Calculated properties

crystal & symmetry & method & hole mass (at 17° from a) [m_e] & hole mass (at 16° from the normal to the ab plane) [m_e] & hole mass (at 8° from the normal to the ac plane) [m_e] \\
\hline
Cs$_{4}$Ni$_{3}$O$_{6}$ & P$\bar{1}$ & r2SCAN+U & 3.4 & 4.7 & 16 \\